[ωB97M-V//r²SCAN+rVV10] monoclinic HfO2(001) after amination to coverages of 3.8 nm⁻² bridging NH2 and 3.8 nm⁻² bridging OH, reaction Ru(EtCp)2 → Ru(EtCp)* + EtCp* (Ru(EtCp)2 = bis(ethylcyclopentadienyl)ruthenium), supercell area of 1.06 nm² (remark: not checked against measurements; the slab has a lower form): reaction energy from the separated reactants to the adsorbed products, with the surface annealed = 1.92 eV
[RPBE//r²SCAN+rVV10] TiN(100) (clean surface), reaction SiC3H9* + Cl* → SiC2H6Cl* + CH3* at a full inhibitor layer of chlorotrimethylsilane (bound by SiMe3Cl → SiC3H9* + Cl*; 2.2 per nm²), supercell area of 1.78 nm² (remark: r2SCAN+rVV10 missed its lab check on layers' densities and losses; the products may lie far above their lowest places): ΔE_rxn to the adsorbed products = 0.49 eV
[rev-vdW-DF2//r²SCAN+rVV10] amorphous SiO2 surface bearing 4.1 OH groups per nm², reaction O-H* + AlHMe2 → O-AlHMe* + CH4 (AlHMe2 = hydridodimethylaluminium), supercell area of 1.45 nm² (remark: not checked against measurements; one patch of a glass that a learned potential made; the gaseous product is hardly bound there; the slab has a lower form): reaction energy from the separated reactants to the adsorbed products = -1.95 eV